an adlayer of acac on Al-terminated Ni2Al3(10-11), 1.21 nm² cell, acac: acetylacetonate | optB88-vdW//rev-vdW-DF2 (remark: not checked against measurements) | adlayer formation energy per adsorbate at 0.8 nm⁻², from CH4(g), H2O(g) and H2(g): 1.80 eV | adlayer formation energy per adsorbate at 1.7 nm⁻², from CH4(g), H2O(g) and H2(g): 1.76 eV | adlayer formation energy per adsorbate at 2.5 nm⁻², from CH4(g), H2O(g) and H2(g): 1.84 eV | adlayer formation energy per adsorbate at 3.3 nm⁻², from CH4(g), H2O(g) and H2(g): 2.23 eV
an adlayer of acac on Ir(100), 1.86 nm² cell, acac: acetylacetonate | RPBE//rev-vdW-DF2 (remark: not checked against measurements; at best metastable in rev-vdW-DF2; lies above a mixture of thinner and denser layers in rev-vdW-DF2) | adlayer formation energy per adsorbate at 3.8 nm⁻², from CH4(g), H2O(g) and H2(g): 7.23 eV
P-covered Rh(100) surface (atomic P adlayer), slab area 1.16 × 10⁻¹⁴ cm² per cell | optB88-vdW//rev-vdW-DF2 | adlayer formation energy per adsorbate at 10.3/nm², with gaseous PH3 and H2 as reference states: -1.93 eV | adlayer formation energy per adsorbate at 13.8/nm², with gaseous PH3 and H2 as reference states: -1.36 eV
adlayer of EtCp on Al-terminated NiAl(100), slab area 1.49 × 10⁻¹⁴ cm² per cell | RPBE//rev-vdW-DF2 (remark: not checked against measurements) | adlayer formation energy per adsorbate at 0.7/nm², with gaseous CH4 and H2 as reference states: 6.81 eV | adlayer formation energy per adsorbate at 1.3/nm², with gaseous CH4 and H2 as reference states: 6.86 eV | adlayer formation energy per adsorbate at 2.0/nm², with gaseous CH4 and H2 as reference states: 7.00 eV | adlayer formation energy per adsorbate at 2.7/nm², with gaseous CH4 and H2 as reference states: 7.25 eV | adlayer formation energy per adsorbate at 3.3/nm², with gaseous CH4 and H2 as reference states: 7.78 eV | adlayer formation energy per adsorbate at 4.0/nm², with gaseous CH4 and H2 as reference states: 8.21 eV